Formula	Space group	System	Method	Remark	Result
antiparallel bilayer of H-WTe2 on GaS in AbbA BaB stacking	-	sites labeled bottom to top, uppercase for anions and lowercase for cations, strained to the same lattice parameter	optB86b-vdW	not checked against measurements	E<sub>VBM</sub> − E<sub>vac</sub> (top side) -4.912 eV; E<sub>CBM</sub> − E<sub>vac</sub> (top side) -3.889 eV
4H-SiC	-	titanium–carbon complex (Ti<sub>Si</sub>–C<sub>i</sub>), 4H polytype, charge -1, spin 1/2, on the quasi-cubic site of Si, about Cs symmetry, nucleus: Si with 4 C at 1.80 to 1.90 Å, 2.62 Å from the atom with the most spin, mean of 2 alike	r2SCAN on HSE06 geometries	the isotropic part lacks core polarization	²⁹Si Fermi contact term -143 MHz; A<sub>dip</sub>(²⁹Si) (A∥ = A<sub>iso</sub> + 2A_dip) -8.89 MHz
regular N site near the Si<sub>4</sub>O<sub>5</sub>N<sub>2</sub>/Si(001) interface	-	0.1 Å into the amorphous Si4O5N2 from interface 2, total charge +1, reaction: H in a bond of the channel → H on the interface's N	r2SCAN + transition-state theory with a kT/h prefactor	one path at one site in one model; not checked against measurements	log10 k<sub>r</sub> (s⁻¹, ZPE-corrected, T = 125 °C) -7.9; log10 k<sub>r</sub> (s⁻¹, ZPE-corrected, T = 400 °C) 0.8
pristine Ru(0001)	-	band of the rock of CH3 bonded to C (mixed with the twist of CH2 bonded to C and Zn; wag of CH2 bonded to C and Zn; the 4th highest in wavenumber of 4 such; 2 modes per cell) at the reacting site before the step ZnEt* → Zn* + Et* (earlier: ZnEt2 dissociates at its bond to Et), cell area 1.0 nm²	GGA-PBEsol	not checked against measurements	per-cell infrared absorption intensity for light polarized normal to the surface 1.4 km/mol
entrance-channel complex of the gas-phase Nb(NH<sub>2</sub>)<sub>2</sub>Cl<sub>3</sub> + NH<sub>3</sub> → Nb(NH<sub>2</sub>)<sub>3</sub>Cl<sub>2</sub> + HCl protolysis	-	multiplicity = 1	r2SCAN-D4//ωB97X-D3(BJ)	not checked against measurements	enthalpy relative to the separated reactants at 298 K -91.7 kJ/mol
diamond-cubic Ge	Fd-3m	S on Ge's site next to interstitial O, at the measured lattice, charge +1, spin 1/2, about C1 symmetry, nucleus: S with 3 Ge at 2.34 to 2.47 Å, part of the defect, 2.88 Å from the atom with the most spin	r2SCAN on HSE06 geometries	-	quadrupole coupling constant (QCC) eQV_zz/h for sulfur-33 14.5 MHz; spin-up minus spin-down electron count in the atom's Voronoi cell 0.082 electrons
zinc blende GeSi	-	phosphorus interstitial defect (P<sub>i</sub>), ordered cell, defect charge +1	PBEsol (partly with r2SCAN force constants) + T-matrix	not checked against measurements; from a small supercell, whose images affect the defect strongly; the real, disordered material conducts heat much less well; the force constants are rough	lowest-lying phonon scattering resonance frequency, phase-shift derived, sharp or broad 1.9 THz
isolated titanium adatom on the (110) surface of tantalum subjected to 1.5% tensile biaxial strain	-	-	r2SCAN+rVV10	functionals disagree on its spin	adatom–Ta bond length (shortest) at the most stable site 2.63 Å; adsorption height at the most stable site, measured from the clean surface's topmost atom 1.95 Å; Bader charge at the lowest-energy site 0.52 e; absolute value of the Hirshfeld-projected spin moment on the adatom, most stable site 1.60 μ_B
gaseous S(OiPr)2	-	name: diisopropoxosulfur	G0W0@ωB97X-D3(BJ)//ωB97X-D3(BJ)	-	BE of occupied level 7 (levels counted from the highest, degeneracies grouped) 13.4 eV; BE of occupied level 8 (levels counted from the highest, degeneracies grouped) 13.8 eV; BE of occupied level 9 (levels counted from the highest, degeneracies grouped) 13.9 eV; BE of occupied level 10 (levels counted from the highest, degeneracies grouped) 14.0 eV; BE of occupied level 11 (levels counted from the highest, degeneracies grouped) 15.2 eV; BE of occupied level 12 (levels counted from the highest, degeneracies grouped) 15.6 eV
α-cristobalite SiO<sub>2</sub>(101) surface with 4.9 single silanol groups per nm²	-	band of the Zr-O stretch of OH bonded to Zr (mixed with the motion of the slab's own bonds; one mode per cell) at the reacting site after the step Zr-O-H* + HfCl4 → Zr-O-HfCl3* + HCl (earlier: ZrCl4 binds at O-H and loses Cl as HCl, then H2O replaces the grafted group's Cl with OH, releasing HCl (three times)), cell area 1.6 nm²	rev-vdW-DF2	the product may have lower forms	⟨d⟩ of the stretching bonds 1.982 Å
α-BeO	-	oxygen vacancy (V<sub>O</sub>), spin magnetic moments of 1 and 0 μB in charge states +1 and 0, respectively	HISS + one-dimensional multiphonon theory with HSE06 coupling	such values missed their lab check badly, and real capture can be far faster	direct NMP hole capture cross section, 300 K, charge state 0 2.6e-23 cm²
a bilayer of SnSSe (Se-Sn-S from the bottom) on SnS2 sliding from AbC AcB to AbC BaC stacking	-	sites lettered from the bottom, anions in capitals, strained to a common lattice	rev-vdW-DF2	not checked against measurements	lattice parameter a 3.715 Å; Δ(V<sub>vac</sub>,top − V<sub>vac</sub>,bottom) -42.5 mV; switchable out-of-plane polarization P_2D (half the absolute change in dipole per area) 0.188 pC/m
ferroelectric orthorhombic (Pca2_1) Hf<sub>0.5</sub>Zr<sub>0.5</sub>O<sub>2</sub>(111) sandwiched between short-circuited Pt(111) electrodes	-	6 cation planes thick, ordered alloy, fcc Pt strained to fit the film, abrupt single-domain model, polarization counted from cubic fluorite, with Si in place of all the outermost cations at its top interface, polarized toward the top interface	r2SCAN+rVV10	the same calculation in HSE06 missed its lab check; an electrode reconstructed; rough, as the potential in the film isn't linear	electron Schottky barrier height with polarization pointing away from the interface 2.22 eV; electron barrier height for polarization directed toward the interface 1.83 eV; Φ<sub>p</sub> (P pointing away from the interface) 2.31 eV; p-type SBH (polarization into the interface) 2.71 eV
reaction Ir(cod)(Cp)* → Ir(cyclo[CCHCHCHCH])(cod)* + H* on Ir(100)	-	cod: 1,5-cyclooctadiene	optB88-vdW//rev-vdW-DF2	the same calculation in rev-vdW-DF2 missed its lab check	activation barrier relative to the adsorbed reactant 0.27 eV; apparent activation energy relative to the gas-phase reactant -1.45 eV
NH<sub>2</sub>NH adsorbed on the Rh (100) facet	-	-	rev-vdW-DF2	-	shortest N-Rh distance (adsorbate N, surface Rh) 2.03 Å; intra-adsorbate N–H bond length 1.03 Å; r(N–N) within the adsorbate 1.46 Å
gaseous ICl3	-	name: iodine trichloride	binary-encounter-Bethe (BEB) theory on G0W0 levels//ωB97X-D3(BJ)	this method missed its lab check	maximum total EI cross section 15.6 Å²